DFT results

AM05 run on V2Al3Zn3 [C222, orthorhombic] (remark: doubtful: it includes the strain energy of another functional's geometry) finished: mixing energy relative to VAl3 and VZn3 in the I4/mmm structure = -1.485 meV per atom